First-principles data

compound, symmetry, functional, volume [Å³ per atom]
AsCa3Hg2P3, Cm, PET-OMAD-S (machine-learned potential), 22